Simulation summary

| Crystal | Symmetry | Method | Remark | Enthalpy of formation [eV/atom] |
|---|---|---|---|---|
| SrRuO3 | I4/mcm | DFT-PBE | - | -1.8 |
| HgCdS2 | P63mc | DFT (LDA) | - | -0.5 |
| Pb6ZnTe7 | R-3m, rhombohedral | DFT (LDA) | doubtful: it includes the strain energy of another functional's geometry | -0.3 |
| Ga4Se3S | P3m1 | PBEsol+D3(BJ) | doubtful: it includes the strain energy of another functional's geometry | -0.6 |